Calculations on Al in the symmetric tilt Σ3(112)/[1-10] GB of fcc Rh (substitutional at a Rh site 1.4 Å from the GB plane, one solute per 0.71 nm²) with r²SCAN (remark: this method missed its lab check) yield a solute binding energy relative to a substitutional site in bulk Rh, negative if bound of -0.09 eV.